Simulation summary

compound & space group & case & method & remark & γ$_{surf}$ [J m-2] & expt. \\
\hline
monoclinic CaMg$_{2}$F$_{6}$(20$\bar{1}$) slab & C2/m & - & DFT (r2SCAN) & - & 0.60 & - \\
monoclinic La$_{2}$ZnPdO$_{6}$(100) slab & P2$_{1}$/c & - & DFT (r2SCAN) & - & 1.41 & - \\
olivine-type Ca$_{2}$SiSe$_{4}$(210) slab & - & - & r2SCAN+rVV10 & - & 0.65 & - \\
tetragonal Ba$_{3}$Ti$_{2}$O$_{7}$(001) slab & I4/mmm & - & DFT (r2SCAN) & - & 0.40 & - \\
Mo5Cr11 & Pm & (10-1) surface, no spin & DFT-LDA & - & 3.30 & - \\
V13Re2 & P-1 & (01-1) surface & DFT (r2SCAN) & - & 2.90 & - \\
rhombohedral Zr$_{5}$C$_{4}$O(0001) slab & R$\bar{3}$m & - & DFT (r2SCAN) & - & 1.16 & - \\
Mo5Mn & P4/mmm & (103) surface & DFT (r2SCAN) & - & 2.79 & - \\
Zr2Ni2Cu & Immm & (103) surface, no spin & DFT (r2SCAN) & - & 2.01 & - \\
trigonal Ni$_{2}$Se$_{3}$(0001) slab & P$\bar{3}$1c & - & DFT (r2SCAN) & - & 0.42 & - \\
Sr3Rh8B6 & Fmmm & (111) surface & DFT (r2SCAN) & - & 1.70 & - \\
hexagonal Ba$_{3}$As$_{2}$P(10$\bar{1}$0) slab & P$\bar{6}$2m & - & DFT (r2SCAN) & - & 0.73 & - \\
monoclinic Rb$_{2}$GeS$_{3}$(001) slab & C2/m & - & DFT (r2SCAN) & - & 0.21 & - \\
LiGd2RuO6 & P21/c & (10-2) surface & DFT (r2SCAN) & - & 1.16 & - \\
tetragonal Ti$_{8}$N$_{5}$(201) slab & P$\bar{4}$m2 & - & DFT (r2SCAN) & - & 2.22 & - \\
cubic Er$_{3}$Au$_{3}$Sb$_{4}$(110) slab & I$\bar{4}$3d & - & r2SCAN+rVV10 & may be polar & 1.22 & - \\
rhombohedral Sc$_{8}$TiN$_{6}$(01$\bar{1}$8) slab & R$\bar{3}$ & - & DFT (r2SCAN) & - & 2.22 & - \\
monoclinic Zr$_{2}$Nb$_{2}$C$_{3}$(101) slab & C2/m & - & r2SCAN+rVV10 & - & 2.41 & - \\
orthorhombic WFeB(112) slab & Pnma & - & DFT (r2SCAN) & - & 3.18 & - \\
monoclinic Ti$_{2}$V$_{3}$C$_{4}$(001) slab & C2/m & - & DFT (r2SCAN) & - & 2.54 & - \\
rhombohedral PbNiF$_{6}$(0001) slab & R$\bar{3}$ & - & DFT (r2SCAN) & - & 0.52 & - \\
orthorhombic TiV$_{2}$C$_{2}$(103) slab & Immm & - & DFT (r2SCAN) & - & 2.28 & - \\
cubic Ti$_{4}$WIr$_{3}$(110) slab & Im$\bar{3}$m & - & DFT (PBEsol) & - & 2.45 & - \\
monoclinic Ti$_{4}$V$_{3}$(30$\bar{2}$) slab & P2$_{1}$/m & - & DFT (r2SCAN) & - & 2.10 & - \\
K2AgAu & Amm2 & (110) surface & DFT (r2SCAN) & - & 0.25 & - \\
rhombohedral Ta$_{5}$W$_{2}$(10$\bar{1}$7) slab & R$\bar{3}$m & - & DFT (r2SCAN) & - & 2.86 & - \\
ScNiGa2 & Cmcm & (010) surface, no spin & DFT (r2SCAN) & - & 1.46 & - \\
NaMg4Sn2 & P42/mnm & (211) surface & DFT (r2SCAN) & - & 0.64 & - \\
tetragonal PrFeGe$_{3}$(001) slab & I4mm & - & DFT (r2SCAN) & - & 1.06 & - \\
10H-silicon carbide(10$\bar{1}$1) slab & P3m1 & - & DFT (r2SCAN) & may be polar & 3.39 & SiC (hexagonal, P63mc): mean surface energy = 3 J/m² \\
Na2Mg3Mo4O16 & P1 & (101) surface & DFT (r2SCAN) & - & 0.41 & - \\
rhombohedral CdAlSbTe(01$\bar{1}$5) slab & R3m & - & DFT (r2SCAN) & may be polar & 0.56 & - \\